When TaNb₂Sn (P4₂/mmc) is calculated with DFT-r2SCAN, the 5p-projected electron count per Sn site in the occupied bands is 2.9 and the tin 5p band centre (filled states only, Fermi level at zero) is -3.30 eV.

We ran DFT-r2SCAN on Mg2CdS3 (Fdd2) and found that its 4d-projected electron count per Cd site in the occupied bands is 10, its band center ε_4d − E_VBM of occupied Cd states is -7.04 eV, its 3p-projected electron count per S site in the occupied bands is 5.4 and its band center ε_3p − E_VBM of occupied S states is -1.51 eV.

We ran DFT-r2SCAN on Ba6Zn2P (P21/c) and found that its 5p-projected electron count per Ba site in the occupied bands is 6.0, its barium 5p band centre (filled states only, Fermi level at zero) is -14.48 eV, its 3d-projected electron count per Zn site in the occupied bands is 10, its zinc 3d band centre (filled states only, Fermi level at zero) is -7.26 eV, its 3p-projected electron count per P site in the occupied bands is 5.0 and its phosphorus 3p band centre (filled states only, Fermi level at zero) is -2.09 eV.

We ran r²SCAN+rVV10 on NaB(OH)₄ (P2₁/c) and found that its 1s-projected electron count per H site in the occupied bands is 0.4, its band center ε_1s − E_VBM of occupied H states is -5.78 eV, its 2p-projected electron count per B site in the occupied bands is 1.1, its band center ε_2p − E_VBM of occupied B states is -5.08 eV, its 2p-projected electron count per O site in the occupied bands is 5.0 and its band center ε_2p − E_VBM of occupied O states is -2.70 eV.

We ran DFT-r2SCAN on RbAlBP2O8(OH) (P21/c) and found that its 4p-projected electron count per Rb site in the occupied bands is 6.0, its band center ε_4p − E_VBM of occupied Rb states is -8.30 eV, its 3p-projected electron count per Al site in the occupied bands is 0.8, its band center ε_3p − E_VBM of occupied Al states is -5.23 eV, its 1s-projected electron count per H site in the occupied bands is 0.3 and its band center ε_1s − E_VBM of occupied H states is -6.93 eV.

When Eu₃AsSe₂ (Immm) is calculated with r²SCAN+rVV10, the 5d-projected electron count per Eu site in the occupied bands is 1.5, the 4f-projected electron count per Eu site in the occupied bands is 6.7, the europium 4f band centre (filled states only, Fermi level at zero) is -0.28 eV, the 4s-projected electron count per As site in the occupied bands is 1.4, the arsenic 4s band centre (filled states only, Fermi level at zero) is -9.56 eV and the 4p-projected electron count per As site in the occupied bands is 3.8.

When MnTa2S5 (Cmcm) is calculated with r²SCAN+rVV10, the 3d-projected electron count per Mn site in the occupied bands is 5.6, the manganese 3d band centre (filled states only, Fermi level at zero) is -2.58 eV, the 5d-projected electron count per Ta site in the occupied bands is 3.8, the 3p-projected electron count per S site in the occupied bands is 4.5 and the sulfur 3p band centre (filled states only, Fermi level at zero) is -3.89 eV.

When NaCaP₃O₉ (P1̄) is calculated with DFT-r2SCAN, the 3p-projected electron count per P site in the occupied bands is 1.1, the band center ε_3p − E_VBM of occupied P states is -5.46 eV, the 2p-projected electron count per O site in the occupied bands is 5.1 and the band center ε_2p − E_VBM of occupied O states is -2.63 eV.

We ran DFT-r2SCAN on Y2ScAlO (P4/mmm) and found that its 4d-projected electron count per Y site in the occupied bands is 2.1, its yttrium 4d band centre (filled states only, Fermi level at zero) is -2.16 eV, its 3d-projected electron count per Sc site in the occupied bands is 1.7, its scandium 3d band centre (filled states only, Fermi level at zero) is -1.93 eV, its 3p-projected electron count per Al site in the occupied bands is 2.5 and its aluminum 3p band centre (filled states only, Fermi level at zero) is -2.00 eV.

We ran DFT-r2SCAN on K₃Y₂BiO₆ (C2/m) and found that its 3p-projected electron count per K site in the occupied bands is 5.9, its band center ε_3p − E_VBM of occupied K states is -12.98 eV, its 4d-projected electron count per Y site in the occupied bands is 1.2, its band center ε_4d − E_VBM of occupied Y states is -2.52 eV, its 6s-projected electron count per Bi site in the occupied bands is 1.8 and its band center ε_6s − E_VBM of occupied Bi states is -8.24 eV.

We ran DFT-r2SCAN on Sc₂Au₃Ga₅ (Cmc2₁) and found that its 3d-projected electron count per Sc site in the occupied bands is 1.9, its scandium 3d band centre (filled states only, Fermi level at zero) is -2.11 eV, its 5d-projected electron count per Au site in the occupied bands is 9.5, its gold 5d band centre (filled states only, Fermi level at zero) is -5.75 eV, its 4s-projected electron count per Ga site in the occupied bands is 1.2 and its gallium 4s band centre (filled states only, Fermi level at zero) is -6.76 eV.

When HfTa₄Nb (P3̄m1) is calculated with DFT-r2SCAN, the 5d-projected electron count per Hf site in the occupied bands is 3.1, the hafnium 5d band centre (filled states only, Fermi level at zero) is -1.75 eV, the 5d-projected electron count per Ta site in the occupied bands is 4.0, the tantalum 5d band centre (filled states only, Fermi level at zero) is -1.60 eV, the 4d-projected electron count per Nb site in the occupied bands is 4.3 and the niobium 4d band centre (filled states only, Fermi level at zero) is -1.65 eV.

When La₆CrO₁₂ (R3̄) is calculated with DFT-r2SCAN, the 5d-projected electron count per La site in the occupied bands is 1.1, the band center ε_5d − E_VBM of occupied La states is -1.90 eV, the 4f-projected electron count per La site in the occupied bands is 0.2, the band center ε_4f − E_VBM of occupied La states is -0.93 eV, the 3d-projected electron count per Cr site in the occupied bands is 3.9 and the band center ε_3d − E_VBM of occupied Cr states is -3.68 eV.

We ran DFT-r2SCAN on CaRh₂In₉ (P6/mmm) and found that its 4d-projected electron count per Rh site in the occupied bands is 8.4, its rhodium 4d band centre (filled states only, Fermi level at zero) is -2.88 eV, its 5s-projected electron count per In site in the occupied bands is 1.1, its indium 5s band centre (filled states only, Fermi level at zero) is -5.85 eV, its 5p-projected electron count per In site in the occupied bands is 2.1 and its indium 5p band centre (filled states only, Fermi level at zero) is -3.50 eV.

When C₇H₈ClNOZn (P2₁2₁2₁) is calculated with r²SCAN+rVV10, the 2p-projected electron count per C site in the occupied bands is 2.8, the band center ε_2p − E_VBM of occupied C states is -4.81 eV, the 2p-projected electron count per O site in the occupied bands is 5.0, the band center ε_2p − E_VBM of occupied O states is -2.94 eV, the 3p-projected electron count per Cl site in the occupied bands is 5.7 and the band center ε_3p − E_VBM of occupied Cl states is -1.25 eV.

When MgHf₄Rh₅ (P4/mmm) is calculated with DFT-r2SCAN, the 5d-projected electron count per Hf site in the occupied bands is 2.9, the hafnium 5d band centre (filled states only, Fermi level at zero) is -3.39 eV, the 4d-projected electron count per Rh site in the occupied bands is 8.4 and the rhodium 4d band centre (filled states only, Fermi level at zero) is -3.31 eV.

We ran DFT-r2SCAN on SnNb₃O₆ (P6₃/mcm) and found that its 2p-projected electron count per O site in the occupied bands is 4.8 and its oxygen 2p band centre (filled states only, Fermi level at zero) is -4.76 eV.

When Y3Cu4Ga4 (Immm) is calculated with DFT-r2SCAN, the 4d-projected electron count per Y site in the occupied bands is 2.1, the yttrium 4d band centre (filled states only, Fermi level at zero) is -2.14 eV, the 3d-projected electron count per Cu site in the occupied bands is 9.7, the copper 3d band centre (filled states only, Fermi level at zero) is -3.06 eV, the 4s-projected electron count per Ga site in the occupied bands is 1.2 and the gallium 4s band centre (filled states only, Fermi level at zero) is -6.42 eV.

When MgHfRh2 (P4/mmm) is calculated with DFT-r2SCAN, the 5d-projected electron count per Hf site in the occupied bands is 3.0, the hafnium 5d band centre (filled states only, Fermi level at zero) is -3.38 eV, the 4d-projected electron count per Rh site in the occupied bands is 8.5 and the rhodium 4d band centre (filled states only, Fermi level at zero) is -3.05 eV.

We ran DFT-r2SCAN on ScSbO₃ (C2/c) and found that its 2p-projected electron count per O site in the occupied bands is 5.0 and its band center ε_2p − E_VBM of occupied O states is -2.70 eV.

We ran r²SCAN+rVV10 on C₁₂H₁₂CuN₁₀O₆ (P1̄) and found that its 2p-projected electron count per N site in the occupied bands is 2.9, its band center ε_2p − E_VBM of occupied N states is -5.65 eV, its 1s-projected electron count per H site in the occupied bands is 0.7 and its band center ε_1s − E_VBM of occupied H states is -5.88 eV.

We ran DFT-r2SCAN on LaZnAl₃ (I4mm) and found that its 5d-projected electron count per La site in the occupied bands is 2.4, its lanthanum 5d band centre (filled states only, Fermi level at zero) is -2.47 eV, its 4f-projected electron count per La site in the occupied bands is 0.2, its lanthanum 4f band centre (filled states only, Fermi level at zero) is -1.62 eV, its 3d-projected electron count per Zn site in the occupied bands is 9.9 and its zinc 3d band centre (filled states only, Fermi level at zero) is -8.00 eV.

We ran DFT-r2SCAN on Mo₅CrGa₂ (P4̄m2) and found that its 4p-projected electron count per Ga site in the occupied bands is 2.3 and its gallium 4p band centre (filled states only, Fermi level at zero) is -3.41 eV.

When Sr₂Ir₄SnAs₃ (P4̄m2) is calculated with DFT-r2SCAN, the 4s-projected electron count per As site in the occupied bands is 1.6, the arsenic 4s band centre (filled states only, Fermi level at zero) is -12.27 eV, the 4p-projected electron count per As site in the occupied bands is 3.6 and the arsenic 4p band centre (filled states only, Fermi level at zero) is -4.81 eV.

We ran r²SCAN+rVV10 on SrCuThSe4 (P21/m) and found that its 3d-projected electron count per Cu site in the occupied bands is 9.7, its copper 3d band centre (filled states only, Fermi level at zero) is -2.83 eV, its 6d-projected electron count per Th site in the occupied bands is 2.4, its 5f-projected electron count per Th site in the occupied bands is 0.6, its thorium 5f band centre (filled states only, Fermi level at zero) is -2.26 eV and its 4p-projected electron count per Se site in the occupied bands is 4.7.

We ran DFT-r2SCAN on Ca₃Ag₃Au₂ (P6̄2m) and found that its 4d-projected electron count per Ag site in the occupied bands is 9.9, its silver 4d band centre (filled states only, Fermi level at zero) is -4.90 eV, its 5d-projected electron count per Au site in the occupied bands is 9.8 and its gold 5d band centre (filled states only, Fermi level at zero) is -4.90 eV.

When Sr₃Co₄Sn₄ (I4̄3m) is calculated with DFT-r2SCAN, the 3d-projected electron count per Co site in the occupied bands is 7.8, the cobalt 3d band centre (filled states only, Fermi level at zero) is -2.38 eV, the 5s-projected electron count per Sn site in the occupied bands is 1.6, the tin 5s band centre (filled states only, Fermi level at zero) is -7.67 eV, the 5p-projected electron count per Sn site in the occupied bands is 3.5 and the tin 5p band centre (filled states only, Fermi level at zero) is -2.46 eV.

When Rb(NH₃)₂I (C2/c) is calculated with r²SCAN+rVV10, the 5p-projected electron count per I site in the occupied bands is 5.7 and the band center ε_5p − E_VBM of occupied I states is -0.35 eV.

When Tl₂AcSbTe₄ (P2/m) is calculated with r²SCAN+rVV10, the 6s-projected electron count per Tl site in the occupied bands is 1.9, the band center ε_6s − E_VBM of occupied Tl states is -5.11 eV, the 6p-projected electron count per Tl site in the occupied bands is 1.1, the 6d-projected electron count per Ac site in the occupied bands is 1.9, the 5f-projected electron count per Ac site in the occupied bands is 0.4 and the band center ε_5f − E_VBM of occupied Ac states is -3.41 eV.

We ran DFT-r2SCAN on Sr2AgRhO5 (Cmcm) and found that its 4d-projected electron count per Ag site in the occupied bands is 9.6, its silver 4d band centre (filled states only, Fermi level at zero) is -3.44 eV, its 4d-projected electron count per Rh site in the occupied bands is 6.9, its rhodium 4d band centre (filled states only, Fermi level at zero) is -3.65 eV, its 2p-projected electron count per O site in the occupied bands is 5.0 and its oxygen 2p band centre (filled states only, Fermi level at zero) is -2.96 eV.

When Y₃AgSn₃ (C2/m) is calculated with DFT-r2SCAN, the 5p-projected electron count per Sn site in the occupied bands is 3.1 and the tin 5p band centre (filled states only, Fermi level at zero) is -2.62 eV.

When C₁₀H₈Br₂N₂Zn (C2/c) is calculated with r²SCAN+rVV10, the 2p-projected electron count per C site in the occupied bands is 2.8, the band center ε_2p − E_VBM of occupied C states is -5.15 eV, the 4p-projected electron count per Br site in the occupied bands is 5.7 and the band center ε_4p − E_VBM of occupied Br states is -0.97 eV.